Compound, Symmetry, Case, Method, Remark, Formation energy [eV per atom]
hexagonal Ta2WN3, "P-6m2, #187", -, PBEsol, -, -0.96
trigonal Cs2LiAlCl6, "P-3m1, #164", -, r2SCAN, -, -2.13
tetragonal HfPd2Cu, "P4/mmm, #123", -, PET-OMat-S (machine-learned potential), -, -0.58
orthorhombic PdCu5Ag3, "Imm2, #44", -, PBEsol, -, 0.04
monoclinic ScHf3Te8, "C2/m, #12", "freestanding sheet, layer number N = 1", rVV10, -, -0.69
cubic WRh3, "Pm-3m, #221", -, r2SCAN+SOC, doubtful: it includes the strain energy of another functional's geometry, -0.22
Hf2ZrN2, R3m, -, PET-OMat-S (machine-learned potential), -, -1.44
rhombohedral MgCdHg2Te4, "R3m, #160", -, r2SCAN+SOC, doubtful: it includes the strain energy of another functional's geometry, -0.51